{"compound": "O vacancy near the (1-100)-oriented 4H-SiC/SiO2 interface", "system": "at a depth of 2.0 Å in amorphous SiO2 from interface 1, 2-fold coordinated by Si", "method": "HSE06", "remark": "one site in one model; one charge is only metastable; a nearby site is lower; a lower state of another sort isn't counted; this method missed its lab check; includes rebonding", "ΔQ (+2/0) [amu^½ Å]": 10.2}
{"compound": "diamond-cubic germanium", "space_group": "Fd-3m", "system": "tin-nitrogen pair (Sn_Ge–N_Ge), total spin moment of 0 μB in the +1 charge state and 1 μB in the 0 charge state", "method": "r²SCAN", "remark": "depends on the cell's size", "ΔQ (+1/0) [amu^½ Å]": 0.82, "maximum displacement of any atom between the q = +1 and q = 0 geometries [Å]": 0.02}
{"compound": "rutile titanium(IV) oxide", "system": "rhodium on the titanium site (Rh_Ti), net moment 2 μB in the +1 state and 1 μB in the 0 state, metastable atomic configuration in the +1 and 0 states", "method": "HSE06", "remark": "depends on the cell's size", "ΔQ (+1/0) [amu^½ Å]": 2.08, "maximum displacement of any atom between the q = +1 and q = 0 geometries [Å]": 0.11}
{"compound": "4H-carborundum", "system": "vacancy-germanium pair (V_Si–Ge_Si), h-site Si next to h-site Si, N↑ − N↓ equivalent to 2 μB with defect charge 0 and 3 μB with defect charge -1, not the ground-state form but a metastable one at charge 0", "method": "r²SCAN", "remark": "the same atoms are lower as another defect; may be a broken-symmetry spin state; the pair isn't bound at some charges", "ΔQ (0/-1) [amu^½ Å]": 0.61, "maximum displacement of any atom between the q = 0 and q = -1 geometries [Å]": 0.05}
{"compound": "quartz (silicon(IV) oxide)", "space_group": "P3221", "system": "carbon-arsenic pair (C_O–As_Si), total spin moment of 1 μB in the +2 charge state and 0 μB in the +1 charge state", "method": "HSE06", "remark": "it has rearranged away from the named sites; the same atoms are lower as another defect", "ΔQ (+2/+1) [amu^½ Å]": 2.81, "maximum displacement of any atom between the q = +2 and q = +1 geometries [Å]": 0.21}
{"compound": "c-diindium trioxide", "system": "nitrogen on the oxygen site (N_O), total spin moment of 1 μB in the 0 charge state and 0 μB in the -1 charge state", "method": "HISS", "ΔQ (0/-1) [amu^½ Å]": 2.84, "maximum displacement of any atom between the q = 0 and q = -1 geometries [Å]": 0.24}
{"compound": "zinc-blende gallium monophosphide", "system": "osmium on the gallium site (Os_Ga), total spin moment of 2 μB in the -1 charge state and 3 μB in the -2 charge state", "method": "r²SCAN", "remark": "the spin is unsure", "ΔQ (-1/-2) [amu^½ Å]": 1.76, "maximum displacement of any atom between the q = -1 and q = -2 geometries [Å]": 0.09}
{"compound": "beta-Si3N4", "space_group": "P63/m", "system": "C on Si's site next to Ge on Si's site, net spin 1 μB at charge +1 and 0 μB at charge 0, in a metastable form at charge 0", "method": "HISS", "ΔQ (+1/0) [amu^½ Å]": 4.05, "maximum displacement of any atom between the q = +1 and q = 0 geometries [Å]": 0.69}
{"compound": "hafnon (hafnium(IV) silicate)", "system": "nickel on the hafnium site (Ni_Hf), total spin moment of 2 μB in the -2 charge state and 1 μB in the -3 charge state", "method": "r²SCAN", "ΔQ (-2/-3) [amu^½ Å]": 2.96, "maximum displacement of any atom between the q = -2 and q = -3 geometries [Å]": 0.33}
{"compound": "zinc-blende gallium monoarsenide", "space_group": "F-43m", "system": "tungsten on the gallium site (W_Ga), total spin moment of 2 μB in the +1 charge state and 1 μB in the 0 charge state", "method": "HSE06", "remark": "the spin is unsure", "ΔQ (+1/0) [amu^½ Å]": 1.09, "maximum displacement of any atom between the q = +1 and q = 0 geometries [Å]": 0.04}
{"compound": "boron nitride", "space_group": "F-43m", "system": "interstitial hydrogen (H_i), overall spin moment 1 μB when the defect charge is 0, 0 μB when it is -1, metastable arrangement when it is 0", "method": "r²SCAN", "ΔQ (0/-1) [amu^½ Å]": 1.33, "maximum displacement of any atom between the q = 0 and q = -1 geometries [Å]": 0.37}
{"compound": "zinc-blende indium monophosphide", "space_group": "F-43m", "system": "indium-on-phosphorus antisite (In_P), total spin moment of 3 μB in the +1 charge state and 2 μB in the 0 charge state", "method": "r²SCAN", "ΔQ (+1/0) [amu^½ Å]": 3.00, "maximum displacement of any atom between the q = +1 and q = 0 geometries [Å]": 0.11}